formula; space group; system; theory; remark; result
amorphous InGaZnO_x (In/Ga/Zn molar ratio 1/1/4); -; "Zn atom (neighbours O at 1.97, 1.98, 1.99 and 2.01 Å; nearest metal Ga at 2.83 Å; 5.25 Å from the defect) at an O vacancy with one H 2.2 Å away (charge 0; as H on metal; the missing O was bonded to 4 Zn; the metals nearest to the vacant site are Zn at 1.5 Å, Zn at 2.3 Å, Zn at 2.9 Å, Zn at 3.1 Å and Zn at 3.2 Å)"; LAK on r2SCAN geometries; "not checked against measurements; a learned potential made the glass; it may ionize in a larger cell; the isotropic part lacks core polarization; this form is never the stable one in HSE06"; "isotropic ⁶⁷Zn hyperfine coupling constant 25.7 MHz; ⁶⁷Zn hyperfine principal value (smallest in magnitude) 25.1 MHz; intermediate-magnitude principal value of the ⁶⁷Zn hyperfine tensor 25.2 MHz; ⁶⁷Zn HFC tensor principal value of greatest magnitude 27.0 MHz"
α-GaN; -; pair made of Fe at the Ga position and Ge at the Ga position, charge +1, spin 5/2, about Cs symmetry, nucleus: Fe with 4 N at 1.95 to 2.01 Å, part of the defect and with the most spin; HSE; "transition-metal guests' couplings missed their lab check; the orbital term is left out, and may be large"; "⁵⁷Fe hyperfine principal value of smallest magnitude -15.1 MHz; principal value of A(⁵⁷Fe) with the middle absolute value -15.3 MHz; largest-magnitude principal value of the ⁵⁷Fe hyperfine tensor -15.4 MHz; core spin-polarisation part of the isotropic HFCC a_iso of ⁵⁷Fe -27.4 MHz"
hydroxylated anatase TiO2(001), with 4.7 terminal OH per nm²; -; O atom (bonded to C, and to Ti of the surface) of intact adsorbed butanal, coverage 0.78 per nm²; r2SCAN ΔSCF on r2SCAN+rVV10 geometries; "not checked against measurements; the real surface's full reconstruction is left out; at best metastable, as a reacted form is lower; a bond of the surface opens"; "core-level O 1s binding-energy shift (relative to O bonded to C in gaseous butanal) -1.22 eV; initial-state part of the O 1s shift (relative to O bonded to C in gaseous butanal) 1.18 eV; final-state (screening) part of the O 1s shift (relative to O bonded to C in gaseous butanal) -2.40 eV"
aqueous Ge(OH)-OGeOH + HF + H3O⁺ reaction (Ge–O cleavage, GeO cluster model); -; 3 further explicit waters, etchant at 1 mol/L, its parts already together, an alternative to the lowest path found, associative path; PBE0-D3(BJ)/SMD//B3LYP-D4; "this method missed its lab check; rough, as a constrained structure stands in for a saddle"; effective activation Gibbs energy at 25 °C (maximum rise above the lowest preceding minimum, reactants included) 30.8 kJ/mol
alpha-Ge; -; pair made of a substitutional Al dopant and a substitutional S dopant, in its lowest form at each charge; DD-r2SCAN; -; "defect relaxation volume in charge state +1 at E_F = E_VBM 2.4 Å³; relaxation volume in charge state +1 with the Fermi level at the conduction band minimum 10.2 Å³; formation energy shift per percent of tensile biaxial (001) strain, q = +1, at E_F = E_V -15 meV/%; strain derivative of the defect formation energy for uniaxial stress along [110] (tensile strain positive), charge state +1, E_F at the VBM, minimum over defect orientations -13 meV/%; formation energy change per unit tensile strain under [110] uniaxial stress, highest value over orientations, q = +1, E_F at the valence band maximum -1 meV/%"
the reaction N2H4* → 2 NH2* on Rh(111) precovered with 3.0 PF3 per nm²; -; 1.01 nm² cell; optB88-vdW//rev-vdW-DF2; the same calculation in rev-vdW-DF2 missed its lab check on clean surfaces' barriers; "transition-state energy relative to the adsorbed reactant 0.47 eV; activation energy of the reverse reaction from the separately adsorbed products 1.65 eV; ΔE_a,app (covered − clean), with gas-phase reference states -0.16 eV"
Br/Mo(211) with 12.4 Br atoms nm⁻² adsorbed on the originally clean surface; -; removal of one surface atom as MoBr3(g), 0.97 nm² cell; r2SCAN+rVV10; "not checked against measurements; a rebuilt layer, which a real surface needn't reach; an upper bound; r2SCAN+rVV10's magnetism here may be an artefact"; removal energy of the most easily removed site found, with surface species providing any ligands 1.36 eV
bare (0001) surface of α-Al2O3; -; ligand transfer O* + COCl2 → O-COCl* + Cl*, which hands Cl to a top Al atom (originally bonded to 3 O), 1.37 nm² cell; rev-vdW-DF2//r2SCAN+rVV10; "not checked against measurements; includes a rearrangement of the surface"; reaction energy from the separated reactants to the product -2.31 eV
β-Si3N4(0001) with 6.0 NH2 and 6.0 NH per nm²; -; "band of the Si-N stretch of NH2 bonded to Hf and Si (the lower in wavenumber of 2 such; 2 modes per cell) at the reacting site before the step N-HfCl2(NH2)* + NH3 → N-HfCl(NH2)2* + HCl (earlier: HfCl4 binds at N-H and loses Cl as HCl, then NH3 replaces the grafted group's Cl with NH2, releasing HCl), 1.5 nm² cell"; r2SCAN+rVV10; "not checked against measurements; less sure, as it couples to atoms that were held"; I_IR per cell (E ⊥ surface) 2.5 km/mol
SiC; F-43m; Ga on Si's site at the C core of the Lomer edge dislocation, Burgers vector 1/2⟨110⟩, line along ⟨110⟩, glide plane (001), core structure: 5/7 ring, one defect per 12.3 Å of line; r²SCAN; "this method missed its lab check in Si; the crystal between the cell's cores is strongly sheared"; "dislocation binding energy for a Fermi level 0.34 eV above the valence band maximum, positive if attractive 1.31 eV; dislocation binding energy for a Fermi level 1.66 eV above the valence band maximum, positive if attractive 1.31 eV"
a parallel bilayer of GaSe-type InS on ZrSe2 in AbC BccB stacking; -; sites lettered from the bottom, anions in capitals, strained to a common lattice; rev-vdW-DF2; not checked against measurements; "valence band edge referenced to the upper vacuum level -5.928 eV; E_C − E_vac,top -5.354 eV"
a-InZnO (In:Zn = 1:1); -; "O atom (bonded to 2 In and 2 Zn; 2.92 Å from the defect) at an O vacancy (charge 0; the missing O was bonded to 3 In and 1 Zn; nearest metals Zn at 1.6 Å, In at 2.0 Å, In at 2.0 Å, In at 2.9 Å and In at 3.1 Å)"; LAK on r2SCAN geometries; "such values missed their lab check; a learned potential made the glass"; ¹⁷O quadrupole coupling C_Q (eQV_zz/h) 5.10 MHz
Co; Fm-3m, #225; close-packed ledge of type A, with a fourfold microfacet, on (111)-oriented surfaces, unreconstructed, one layer high, from the vicinal (335) surface with terraces 7.8 Å wide; r2SCAN+rVV10 on rescaled PBEsol geometries; such dipoles came out smaller than the few measured ones; step-edge dipole p_step per unit cell along the step (positive if the work function drops) 0.211 D
the aqueous cleavage of the Ge-O bond of Ge(OH)-OGeOH (a cluster model of GeO) by water; -; 3 further explicit waters, in pure water, associative path; PBE0-D3(BJ)/SMD//B3LYP-D4; "this method missed its lab check; no saddle was found, so a constrained structure stands in for it"; ΔG of TS1 for Ge-O bond formation at 25 °C with respect to the separate reactants 19.6 kJ/mol
monoclinic ZrO2; -; Au at the Zr position, net spin 1 μB at charge 0 and 0 μB at charge -1; HISS; "one charge is never the lowest (negative U); such values missed their lab check"; free-to-bound emission linewidth at 0 K (electron capture in charge state 0) 0.62 eV
dissociative attachment process e + TaCl4Br → Br⁻ + TaCl4 in the gas phase; -; -; CCSD(T)//ωB97X-D3(BJ); not checked against measurements; thermodynamic threshold energy at 0 K -0.35 eV
a-InGaZnO4 obtained at a quenching rate of 270 K ps⁻¹; -; "In atom (bonded to 6 O; 3.84 Å from the defect) at interstitial H (charge +1; as a hydroxyl; nearest metals Ga at 2.4 Å, Zn at 2.5 Å, Ga at 3.2 Å, Ga at 3.3 Å and In at 3.4 Å)"; r²SCAN; "not checked against measurements; a learned potential made the glass; without the cell's charged background, about 0.2 eV higher per unit of positive charge; with the core hole its sign may differ"; "ΔE_B(In 1s, initial state) with respect to the pristine-film In average 0.04 eV; In 1s binding energy shift in the initial-state approximation, relative to the same atom without the defect 0.17 eV"
first transition state in the aqueous cleavage of the Si-H bond of SiH2(SiH3)-H (a cluster model of silicon) by OH⁻ with N(CH3)4⁺; -; "3 further explicit waters, etchant at 1 mol/L, its parts already together, associative path; at this point: Si-O forms"; ωB97M-V/SMD//B3LYP-D4; -; "Wiberg bond order between the central Si and the leaving H 0.94; partial charge on the central Si from IAO population analysis 0.44 e; IAO charge on the leaving H -0.16 e; WBI of the forming Si–O bond 0.16"
amorphous InGaZnO_x (In/Ga/Zn molar ratio 2/1/3); -; "Zn atom (neighbours O at 1.92, 1.98 and 2.01 Å; H at 1.75 Å; nearest metal Zn at 2.68 Å; 1.75 Å from the defect) at an O vacancy holding one H (charge -1; as H on metal; the missing O was bonded to 1 In and 3 Zn; nearest metals Zn at 2.0 Å, Zn at 2.2 Å, In at 2.2 Å, Zn at 2.4 Å and Zn at 3.2 Å)"; r²SCAN; "not checked against measurements; a learned potential made the glass; it may ionize in a larger cell; metals trap two of the electrons, and in HSE06 such forms are almost never as stable as charge +1; without the cell's charged background, about 0.2 eV higher per unit of positive charge; with the core hole its sign may differ"; "ΔE_B(Zn 1s, initial state) with respect to the pristine-film Zn average 0.39 eV; Zn 1s binding energy shift in the initial-state approximation, relative to the same atom without the defect 0.81 eV"
a 6-atom Pd cluster on θ-TaN(0001), with a full layer of NH in the places of the next N; -; lowest form found, unreacted with the surface; r2SCAN+rVV10; "this method missed its lab check; a larger cell may hold a lower, longer shape; rests on an intact structure that is metastable against reacting with the surface; the program warned about an electronic state; the slab's magnetism may be an artefact; an idealized termination"; energy required to break up into separate 4- and 2-atom clusters on the surface 2.56 eV
vapor-phase conversion of Sc(CH3)2Br and Al(CH3)3 into Sc(CH3)3 and Al(CH3)2Br by exchange of ligands; -; -; CCSD(T)//ωB97X-D3(BJ); not checked against measurements; ΔH of reaction at 298 K 69.7 kJ/mol
Mg/Zr co-substituted wurtzite-type AlN with cation fractions x_Mg = 25% and x_Zr = 25% and the dopants fully segregated to every second cation plane normal to [0001]; -; stress-free, Al24Mg12Zr12N48 cell, single domain; GGA-PBEsol; the same calculation in r2SCAN+rVV10 missed its lab check; "piezoelectric strain constant d33 24.4 pm/V; piezoelectric strain constant d31 -9.0 pm/V; piezoelectric strain constant d15 -6.2 pm/V; d33,f of a substrate-clamped film along the c axis 12.60 pm/V"
amorphous SiO2 bearing OH, in a rearranged configuration; -; one impact of a neutral 25 eV Ar atom, incident along the normal, on a line that passes 1.06 Å from O 2.2 Å below the top and 1.50 Å from Si 2.4 Å below the top, slab at 0 K; r2SCAN molecular dynamics; "the total energy wasn't well conserved; one trajectory, not a mean; a learned potential made the glass"; "kinetic energy of all atoms neither sputtered nor reflected at the end of the run (293 fs) 9.31 eV; ΔE_pot(t_end = 293 fs) 7.44 eV; energy dissipated by the damping representing the surrounding solid by the end of the 293 fs run 6.27 eV"
A-type La2O3; -; pair made of Si at the La position and an O interstitial, charge -1, on the O site with 4 La at 2.37 to 2.45 Å, atom: Si with 4 O at 1.63 to 1.68 Å, part of the defect; PBEsol ΔSCF on r2SCAN geometries; "such values missed their lab check; the frozen core may make Si's shifts 10 to 20% too large"; ΔE_B(Si 2p) relative to Si_La (q = +1) -0.51 eV
SiCl(CH3)3 + PH3 → CH3SiCl(CH3)PH2 + CH4 (gas-phase protonolysis); -; -; ωB97X-D3(BJ); -; "d(Si–P) of the new bond in the first product 2.24 Å; Mayer bond order of the new Si-P bond in the first product 1.07; first product's Hirshfeld charge on silicon 0.32 e; distance between the newly bonded H and C atoms in the second product 1.10 Å; H–C Mayer bond order in the second product (new bond) 1.00"
amorphous InGaZnO_x (In/Ga/Zn molar ratio 1/2/1); -; "13 O atoms (those within 4 Å of the defect) at an O vacancy (charge 0; the missing O was bonded to 2 Ga and 2 Zn; nearest metals Ga at 1.3 Å, Zn at 1.8 Å, Zn at 2.0 Å, Ga at 2.4 Å and Ga at 3.2 Å)"; r²SCAN; "not checked against measurements; a learned potential made the glass; includes a lasting rearrangement of the glass"; mean initial-state O 1s core-level shift (CLS) in binding energy vs. the same atoms without the defect 0.03 eV
Re(0001) with 5.7 Cl/nm² on the terrace; -; etch step *ReO3 + *Cl → ReO3Cl(g) (the Re is an adatom, and takes Cl from the terrace), 1.05 nm² cell; r2SCAN+rVV10; -; "zero-point correction to the activation barrier -0.01 eV; zero-point energy correction to the reaction energy, products separated -0.01 eV"
fluorite CaF2; -; La at the Ca position, net spin 1 μB at charge 0 and 0 μB at charge -1, in a metastable form at charge 0; HSE; -; "mass-weighted lattice relaxation ΔQ between the 0 and -1 charge states 2.45 amu^½ Å; largest single-atom relaxation between charge states 0 and -1 0.31 Å"
Si(110) with adsorbed H covering the rest of the surface; -; "band of the Si-Cl stretch of Cl bonded to Si (mixed with the motion of the slab's own bonds; one mode per cell) at the reacting site after the step BCl3(g) → BCl2* + Cl* (at two bonded surface atoms (bare Si and bare Si)), 1.3 nm² cell"; GGA-PBEsol; the product may have lower forms; ω_harm 501 cm-1
bare Pt(111); -; "Ga atom (in CH3Ga; bonded to C, and to 3 Pt of the surface) of reacted GaMe3 (split into CH3Ga (on Pt) and 2 × CH3 (on Pt)), coverage 0.94 per nm²"; PBEsol ΔSCF on r2SCAN+rVV10 geometries; "not checked against measurements; other products may be lower"; work-function-corrected Ga 2p3/2 core-level shift relative to Ga bonded to 3 C in gaseous GaMe3 (adsorbate-free surface Φ added) -0.99 eV
amorphous InGaZnO_x (In/Ga/Zn molar ratio 3/2/1); -; "Ga atom (bonded to 5 O; 2.56 Å from the defect) at interstitial H (charge -1; as a hydroxyl; nearest metals Ga at 2.6 Å, In at 2.7 Å, In at 2.8 Å, In at 3.0 Å and In at 3.4 Å)"; r²SCAN; "not checked against measurements; a learned potential made the glass; it may ionize in a larger cell; metals trap two of the electrons, and in HSE06 such forms are almost never as stable as charge +1; without the cell's charged background, about 0.2 eV higher per unit of positive charge; with the core hole its sign may differ"; "ΔE_B(Ga 1s, initial state) with respect to the pristine-film Ga average 0.16 eV; Ga 1s binding energy shift in the initial-state approximation, relative to the same atom without the defect 0.05 eV"
beta-Ga2O3; C2/m; Mg on Ga's site next to a vacancy of Ga, on the Ga site with 4 O neighbours at a mean 1.84 Å and the Ga site with 6 O neighbours at a mean 2.00 Å, net spin 2 μB at charge -2 and 1 μB at charge -3, in a metastable form at charge -3; HSE; "the pair isn't bound at some charges; the host also self-traps holes; its two charges lie on unlike sites; such values missed their lab check"; emission FWHM at 0 K for hole capture in charge state -3 0.55 eV